r2SCAN on HSE06 geometries gives aluminum-site silver in wurtzite aluminum nitride (charge +1, spin 3/2, about C3v symmetry, nucleus: N with 3 Al at 1.89 Å and 1 Ag at 2.13 Å, 2.13 Å from the atom with the most spin) (remark: in a test radical the isotropic part was over 25% off the all-electron value) an isotropic hyperfine parameter A_iso of ¹⁴N of 9.75 MHz and a ¹⁴N anisotropic hyperfine constant b (A∥ = a + 2b) of 6.34 MHz.